formula	symmetry	case	method	remark	result	experimental value
ordered RuSn$_{0.0625}$Si$_{0.9375}$	Fm$\bar{3}$m	-	r2SCAN meta-GGA	-	shear modulus 105 GPa; Young's modulus 280 GPa	-
F$_{48}$Mn$_{23}$Ra	P1	-	r2SCAN+U	-	largest atomic moment 4.30 μB; magnetisation 0.06 T; lead of parallel spins over the best other order -16.8 meV per magnetic atom	-
Mg32C15As	Im-3m	-	r2SCANh	-	density 2.62 g/cm³; energy above competing phases 190 meV/atom	-
(100) BiO$_{4}$Sc surface	I4$_{1}$md	-	r2SCAN+rVV10	-	surface energy 1.21 J/m2	-
Cu$_{3}$N$_{5}$Sr$_{6}$	P4$_{2}$mc	Be$_\text{i}$ defect	r2SCAN meta-GGA	-	change of the cell's net moment with one Be atom added 0.00 μB	-
ordered MgTe$_{0.8}$S$_{0.2}$	I$\bar{4}$	-	r2SCAN+rVV10	-	density 3.57 g/cm³; energy above competing phases 28 meV/atom; cohesive energy 3.35 eV/atom	-
In2TeS2	R3m	-	HSE06 hybrid DFT	-	calculated least direct gap 1.50 eV; calculated band gap with spin-orbit coupling 1.16 eV	-
CuGaSe$_{4}$Zn$_{2}$	I$\bar{4}$	-	r2SCAN+rVV10	-	formation energy -0.69 eV/atom	-
La$_{2}$O$_{3}$Y	P$\bar{3}$m1	-	r2SCAN+rVV10	-	shear modulus 74 GPa; Young's modulus 189 GPa	-
AlNi$_{2}$Y$_{2}$	Immm	-	r2SCAN meta-GGA	-	volume 18.7 Å³/atom	-
(010) GeS$_{4}$Sr$_{2}$ surface	P2$_{1}$/m	-	r2SCAN meta-GGA	-	surface energy 0.36 J/m2	-
Bi$_{3}$CuGe$_{6}$O$_{18}$	P1	-	r2SCAN meta-GGA	-	volume 14.8 Å³/atom	-
Sc3Fe8Al	R3m	(01-12) surface	r2SCAN meta-GGA	-	surface energy 2.18 J/m2	-
Sc2ON	R-3m	-	r2SCAN+rVV10	-	calculated band gap 0.00 eV	-
(211) GePd$_{3}$ surface	I4/mcm	-	RPBE	-	work function 4.55 eV	-
(010) ordered Hg$_{0.25}$Zn$_{0.75}$O surface	Pm	-	r2SCAN meta-GGA	-	surface energy 0.82 J/m2	-
N$_{8}$Si$_{5}$Sr$_{2}$	Pmn2$_{1}$	-	r2SCANh	-	calculated least direct gap 4.48 eV; density 3.93 g/cm³; energy above competing phases -48 meV/atom	optical gap 4.4 eV (approximate, reflection spectrum)
(101) L10 GaMn surface	P4/mmm	-	r2SCAN meta-GGA	on (101), next to Ga and Mn	barrier to splitting gaseous N2 in r2SCAN 2.47 eV; energy of N2's fragments side by side in r2SCAN 0.32 eV; transition-state energy for splitting N2 in r2SCAN 2.465 eV	-
Ag$_{2}$GeMgS$_{4}$	I$\bar{4}$	-	r2SCAN+rVV10	-	density 4.15 g/cm³; energy above competing phases 18 meV/atom; cohesive energy 3.70 eV/atom	-
tetragonal Ruddlesden-Popper Sr3Hf2O7	I4/mmm	-	a search for surface states (r2SCAN)	-	calculated reach of empty surface states into the gap 0.43 eV; calculated reach of filled surface states into the gap 0.00 eV; calculated part of the gap that surface states fill 0.43 eV	-
lithium nickel silicate	Pmn2$_{1}$	-	r2SCAN+U	-	bulk modulus 100 GPa	-
HoMgNi	Cmcm	-	r2SCAN meta-GGA	-	volume 20.7 Å³/atom	-
AlMn$_{2}$	I4/mmm	-	r2SCAN, from the Fermi surface	-	mean plasma frequency 4.08 eV	-
In$_{2}$Se$_{2}$Te	I4$_{1}$md	V$_\text{Se}^{0}$ defect	r2SCAN meta-GGA	-	change of the net moment by a vacancy 0.00 μB	-
Ag$_{2}$GaTe$_{4}$Tl	I$\bar{4}$	-	HSE06+D3	-	calculated least direct gap 0.75 eV; calculated band gap with spin-orbit coupling 0.50 eV; density 6.66 g/cm³; energy above competing phases 66 meV/atom	-
(111) BaMgO$_{6}$SrTe surface	F$\bar{4}$3m	-	G₀W₀@r2SCAN, with the vacuum from r2SCAN	from the mean of two faces 0.5 eV apart	ionisation energy by G0W0 5.78 eV; electron affinity by G0W0 0.70 eV	-
Al$_{2}$Pd$_{3}$	Pnma	-	r2SCAN meta-GGA	-	volume 14.3 Å³/atom	-
wurtzite-derived zinc titanium nitride	-	-	a search for surface states (r2SCAN+rVV10)	may differ on a face or cut of like energy	calculated reach of empty surface states into the gap 0.68 eV; calculated reach of filled surface states into the gap 0.31 eV; calculated part of the gap that surface states fill 0.99 eV	-
arsenic selenide	C2/m	-	r2SCAN+rVV10	-	density 5.31 g/cm³; energy above competing phases 14 meV/atom; cohesive energy 2.97 eV/atom	As2Se3 (amorphous): density 4.56 g/cm³; As2Se3 (phase not stated): cohesive energy 2.93 eV per atom (heats of formation)
(0001) CGaTa$_{2}$ MAX phase surface	P6$_{3}$/mmc	-	BEEF-vdW, on RPBE's structures	-	adsorption energy of H by BEEF-vdW -0.99 eV	-
KLaS$_{4}$Si	P2$_{1}$	-	r2SCAN meta-GGA	-	density 3.02 g/cm³; energy above competing phases -48 meV/atom; cohesive energy 4.73 eV/atom	KLaS4Si (monoclinic): density 3.127 g/cm³ (single crystal, from X-ray cell)
(131) C$_{3}$Ta$_{2}$V surface	C2/m	-	r2SCAN meta-GGA	-	work function 3.78 eV	-